First-principles data

Al<sub>5</sub>P<sub>4</sub>As in I-4, ε<sub>biax</sub> = -1% in the (001) plane by PBE → mean electron mass 0.32 m_e
chalcopyrite-type zinc tin antimonide, ε<sub>biax</sub> = +2.4% in the (001) plane by r2SCAN → volume 32.4 Å³/atom
LuGa2AlS6 in R3 by MS2 → mean electron mass 0.24 m_e
aluminium (Al) by r2SCAN (remark: doubtful) → mean Fermi velocity 15.29 10⁵ m/s
Bi<sub>2</sub>CrCoO<sub>6</sub> in P4mm by PBE → net moment 0.29 μB/atom
LuEr<sub>2</sub>Mn<sub>2</sub>Si<sub>3</sub> in Cmcm by PBE → lattice constant a 4.109 Å, lattice constant b 10.61 Å, lattice constant c 13.58 Å
TiPd<sub>2</sub>Mg in P4/mmm by MACE-MPA-0 (machine-learned potential) (remark: without LO-TO splitting) → top optical phonon 249 cm-1
Li<sub>2</sub>BiAsF<sub>12</sub> in P-1 by PBEsol → mean electron mass 1.88 m_e
L12-ordered Fe<sub>3</sub>Pd by PBEsol → net moment 2.09 μB/atom
barium fluorogermanate (BaGeF<sub>6</sub>) in R-3m, (0001)-plane biaxial strain: +2.4%, cell clamped out of plane by PBE (remark: without LO-TO splitting) → top optical phonon 581 cm-1
RhCu in P-6m2, ε<sub>biax</sub> = +2% in the (0001) plane by CHGNet 0.3.0 (machine-learned potential) → volume 13.5 Å³/atom
GaAlAsSb in R3m, ε<sub>biax</sub> = +0.8% in the (0001) plane by PBE+D4 → volume 26.4 Å³/atom